Calculated properties

Compound  Symmetry  Theory  Volume [Å³ per atom]
YPtAuAg  F222  HSE06  18.7